Computed values

beta-RbCrCl3 (space group C2/m) / ωB97X / largest single-site spin moment (m$_{max}$) 3.688 μ_B
CrAsSiO (space group Pmmn), ↑↓↑↓ spin order / PBEsol / largest single-site spin moment (m$_{max}$) 3.319 μ_B / relative energy (ferromagnetic start = 0) -130.5 meV per Cr atom
NiO (space group I4/mmm), ↑↑ spin arrangement / HSEsol / largest single-site spin moment (m$_{max}$) 1.727 μ_B; vs measured: NiO (Fm-3m): ordered moment = 1.8 μB (for Ni, antiferromagnetic)
NiGeO$_{3}$ (space group R32), R32-ordered, unlike-pair fraction 75% / PBEsol / largest single-site spin moment (m$_{max}$) 1.551 μ_B / energy difference ΔE with respect to the R$\bar{3}$ arrangement having 25% dissimilar-atom pairs 21.19 meV atom⁻¹
FeTeCl$_{7}$ (space group P1), at p = 4 GPa / rev-vdW-DF2 / largest single-site spin moment (m$_{max}$) 3.637 μ_B
Cs2LiCoF6 (space group P-3m1) / PBEsol+SOC / largest single-site spin moment (m$_{max}$) 3.045 μ_B / maximum absolute site-resolved orbital moment m$_{orb}$ 0.384 μ_B
C8H28F6N2O4V2 (space group P-1), at 2 GPa / optB88-vdW (remark: doubtful: it relaxed to a cell whose proportions differ from the given one's by over 8%) / largest single-site spin moment (m$_{max}$) 0.990 μ_B
RuOsNa$_{2}$F$_{12}$ (space group C2) / mBEEF / largest single-site spin moment (m$_{max}$) 2.272 μ_B